Simulation summary

Formula & Space group & Functional & Magnetization M [μB per atom] \\
\hline
KLiHfTe3 & Cmcm & r2SCAN & 0.0 \\